Crystal	Space group	Method	Frequency of the lowest Γ-point optical mode (negative values denote imaginary frequencies) [1/cm]
TiRuFeGe	F-43m	DFT-r2SCAN	223.6